Q: What does r2SCAN meta-GGA give for the (11-21) AlMo3B8 surface (space group No. 191)?
A: The surface energy is 1.27 J/m2.

Q: What does r²SCAN+rVV10 give for the (010) ZrInCuSe2S surface (space group No. 63)?
A: The surface energy is 0.33 J/m2.

Task: estimate the r2SCAN meta-GGA result for the (10-10) Cu4NiBa surface (space group No. 187) (no spin).
Answer: surface energy 0.98 J/m2

Task: estimate the r2SCAN meta-GGA result for the (10-10) surface of LaScGe (space group P-62m).
Answer: surface energy 1.11 J/m2

Q: What does r2SCAN meta-GGA give for the (11-20) Ti2ScLiO6 surface (space group No. 146)?
A: The surface energy is 1.31 J/m2.

Q: What does r2SCAN meta-GGA give for the (20-1) Sn8TlLi6Br24 surface (space group No. 5) (remark: perhaps lowered by a distortion)?
A: The surface energy is 0.11 J/m2.

Q: What does r2SCAN meta-GGA give for the (041) PbCaGe surface (space group No. 63) (remark: perhaps lowered by a distortion)?
A: The surface energy is 0.45 J/m2.

Task: estimate the r²SCAN+rVV10 result for the (001) Ta3Te2 surface (space group No. 129).
Answer: surface energy 0.26 J/m2

Task: estimate the GGA-PBEsol result for the (0001) Ga2NiCoGe surface (space group No. 156) (no spin).
Answer: surface energy 1.48 J/m2

Q: What does r2SCAN meta-GGA give for the (001) In2Re2Ti3 surface (space group No. 139)?
A: The surface energy is 0.30 J/m2.

Task: estimate the r²SCAN+rVV10 result for the (031) SiH2S surface (space group No. 38).
Answer: surface energy 0.14 J/m2

Task: estimate the r2SCAN meta-GGA result for the (21-32) CuPt4Ba surface (space group No. 187).
Answer: surface energy 1.48 J/m2